First-principles data

* a-SiO2/largely crystalline HfO2 with a mixed AlO_x–LaO_x layer (75% Al, 25% La): r²SCAN with HSE06's opening (remark: a learned potential made the glass) calculated slab bandgap 4.994 eV